- Sc2Ag3 in I4/mmm: DFT (PBEsol) V/N 18.6 Å³ per atom
- TiAl2(10-10) slab in P6_3/mmc, 4.4 Å thick layer: BEEF-vdW calculated band gap 0.00 eV
- Ge5Si9C2 in Pm: rev-vdW-DF2 calculated E_LUMO − E_HOMO 0.000 eV
- Zr2Ti3NbN6 in Pmm2, neutral vacant N site (site 6 of 6), 48-atom supercell, referenced to the pure elements: HSE06 hybrid DFT (remark: doubtful: it includes the strain energy of another functional's geometry) formation energy 2.26 eV